Computed values

Task: estimate the r2SCAN on HSE06 geometries result for Sc_{Zr}–Nb_{Zr} in m-ZrO2 (charge +1, spin 1/2, about C1 symmetry, nucleus: Zr with 7 O at 2.06 to 2.26 Å, 2.26 Å from the atom with the most spin) (remark: a lower, rearranged state exists).
Answer: ⁹¹Zr quadrupole coupling constant CQ -31.0 MHz and net spin within the atom's Voronoi cell -0.013 electrons

Task: estimate the r2SCAN on HSE06 geometries result for Y_{Zr}–F_{O} in ordered Hf0.5Zr0.5O2 in Pc (polar orthorhombic phase, Hf and Zr in alternate (001) planes, charge -1, spin 1/2, on the O site with 1 Hf and 2 Zr at a mean 2.11 Å, about C1 symmetry, nucleus: Zr with 6 O at 2.11 to 2.40 Å and 1 F at 2.19 Å, with the most spin) (remark: not checked against measurements; this charge is never the stable one).
Answer: ⁹¹Zr quadrupole coupling constant CQ 21.5 MHz